{"formula": "ilmenite-type ZnTiO3", "sg": "R-3", "case": "(0001) surface", "xc": "HSE06, as a correction to r²SCAN+rVV10", "HSE06 ionisation potential (IP) [eV]": 7.32, "EA (HSE06) [eV]": 2.55}
{"formula": "ScFe6Sn6", "sg": "P6/mmm", "xc": "r²SCAN", "magnetic moment per atom [μB/atom]": 0.00}
{"formula": "Ag₂SnTe₃", "sg": "No. 44", "case": "neutral Sn vacancy (V_Sn), Sn-rich regime", "xc": "r²SCAN+rVV10", "defect formation enthalpy ΔH_f [eV]": 1.97}
{"formula": "Ti₂MoSi₆", "sg": "No. 21", "xc": "r²SCAN", "B_0 [GPa]": 172}
{"formula": "NbO(AsO₄)", "sg": "No. 85", "xc": "r²SCAN+rVV10", "magnetic moment per atom [μB/atom]": 0.00}
{"formula": "Zr₃Tc₂In", "sg": "No. 164", "xc": "r²SCAN+rVV10", "density ρ [g/cm3]": 8.58, "formation energy with respect to competing phases [meV atom⁻¹]": 48, "energy of cohesion [eV per atom]": 6.06, "density of states at the Fermi level [per eV per atom]": 0.45}
{"formula": "Ca2Pd6Sb", "sg": "R-3m", "xc": "r²SCAN", "ΔH_f [eV per atom]": -0.61}
{"formula": "Cu3RuO6", "sg": "R-3", "xc": "r²SCAN", "shear modulus G [GPa]": 70, "Young's modulus [GPa]": 186}
{"formula": "Ag₈In₂Sn", "sg": "No. 12", "xc": "r²SCAN", "mean atomic volume [Å³/atom]": 18.7}
{"formula": "Cr₁₅Ta₁₆TeO₈₈", "sg": "No. 160", "xc": "r²SCAN+rVV10", "ΔH_f [eV per atom]": -2.34}
{"formula": "La₂Ni₃Ga₅", "sg": "No. 72", "xc": "r²SCAN", "ΔH_f [eV per atom]": -0.62}
{"formula": "ZnGa₂Se₄", "sg": "No. 111", "xc": "r²SCAN", "mean atomic volume [Å³/atom]": 24.0}
{"formula": "Ca₃SnTe₄(001)", "sg": "No. 123", "xc": "r²SCAN+rVV10", "surface energy γ [J m⁻²]": 0.40}
{"formula": "defect chalcopyrite ZnGa₂Te₄", "xc": "r²SCAN", "mean atomic volume [Å³/atom]": 30.8}
{"formula": "BaCu₂SnS₄", "sg": "No. 152", "xc": "r²SCAN+rVV10", "mean atomic volume [Å³/atom]": 22.8}
{"formula": "wurtz-stannite Li₂CdSnS₄", "xc": "r²SCAN", "density ρ [g/cm3]": 3.39, "formation energy with respect to competing phases [meV atom⁻¹]": -11, "energy of cohesion [eV per atom]": 3.43}